DFT results

At the DFT-HSE06 level, C_{N} in zincblende boron nitride (charge 0, spin 1/2, about C3v symmetry, nucleus: B with 4 N at 1.56 to 1.57 Å, 2.91 Å from the atom with the most spin, mean of 3 alike) (remark: in a test radical the isotropic part was over 25% off the all-electron value) shows an a_iso(¹¹B) of -3.12 MHz and an axial part b of the boron-11 hyperfine tensor (where A∥ = a + 2b) of 0.54 MHz.

At the PBEsol on HSE06 geometries level, B_{Mg} in magnesium monoxide (charge 0, spin 1/2, about C3v symmetry, nucleus: B with 3 O at 1.53 Å and 3 Mg at 2.53 Å, part of the defect and with the most spin) shows an a_iso(¹¹B) of 574 MHz, an axial part b of the boron-11 hyperfine tensor (where A∥ = a + 2b) of 30.4 MHz, an e²qQ/h for ¹¹B of -0.78 MHz and a Voronoi atomic spin population ρ of 0.551 electrons.

At the DFT-HSE06 level, B on Si's site next to interstitial Cu in alpha-quartz SiO2 (P3221) (charge +1, spin 1/2, about C1 symmetry, nucleus: B with 4 O at 1.39 to 1.59 Å and 1 Cu at 2.53 Å, part of the defect, 2.53 Å from the atom with the most spin) (remark: in a test radical the isotropic part was over 25% off the all-electron value) shows an a_iso(¹¹B) of -2.50 MHz and an axial part b of the boron-11 hyperfine tensor (where A∥ = a + 2b) of 1.30 MHz.

According to r²SCAN on HSE06 geometries, H_{i}–B_{C} in 4H-carborundum (4H polytype, charge -1, spin 1/2, on the quasi-cubic site of C, about Cs symmetry, nucleus: B with 1 H at 1.31 Å and 4 Si at 1.93 to 1.99 Å, part of the defect, 1.31 Å from the atom with the most spin) (remark: this charge is never the stable one; rough, as it's sensitive to the k-mesh; in a test radical the isotropic part was over 25% off the all-electron value) has an a_iso(¹¹B) of 19.9 MHz and an axial part b of the boron-11 hyperfine tensor (where A∥ = a + 2b) of 2.97 MHz.

According to DD-PBE0 on HSE06 geometries, C_{Si}–B_{Si} in beta-trisilicon tetranitride (charge +1, spin 1, about Cs symmetry, nucleus: B with 4 N at 1.55 to 1.61 Å, part of the defect, 1.61 Å from the atom with the most spin) has an a_iso(¹¹B) of -14.5 MHz, an axial part b of the boron-11 hyperfine tensor (where A∥ = a + 2b) of 2.74 MHz, an e²qQ/h for ¹¹B of 1.02 MHz and a Voronoi atomic spin population ρ of -0.018 electrons.

According to PBEsol on HSE06 geometries, V_{C}–B_{C} in carbon (Fd-3m, no. 227) (charge 0, spin 1/2, about Cs symmetry, nucleus: B with 3 C at 1.55 Å, part of the defect, 2.69 Å from the atom with the most spin) (remark: may be spin-contaminated) has an a_iso(¹¹B) of -2.56 MHz, an axial part b of the boron-11 hyperfine tensor (where A∥ = a + 2b) of -0.24 MHz, an e²qQ/h for ¹¹B of 4.67 MHz and a Voronoi atomic spin population ρ of -0.006 electrons.

According to DFT-HSE06, interstitial B in diamond cubic Si (Fd-3m) (charge 0, spin 1/2, about Cs symmetry, nucleus: B with 4 Si at 1.98 to 2.14 Å, part of the defect and with the most spin) (remark: this charge is never the stable one; in a test radical the isotropic part was over 25% off the all-electron value) has an a_iso(¹¹B) of 35.5 MHz and an axial part b of the boron-11 hyperfine tensor (where A∥ = a + 2b) of 21.3 MHz.

At the DD-PBE0 on HSE06 geometries level, V_{Si}–B_{Si} in zincblende SiGe (an ordered alloy, charge -1, spin 1, about Cs symmetry, nucleus: B with 4 Ge at 2.08 to 2.19 Å, part of the defect, 5.89 Å from the atom with the most spin) shows an a_iso(¹¹B) of 0.42 MHz, an axial part b of the boron-11 hyperfine tensor (where A∥ = a + 2b) of 0.37 MHz, an e²qQ/h for ¹¹B of 0.52 MHz and a Voronoi atomic spin population ρ of 0.008 electrons.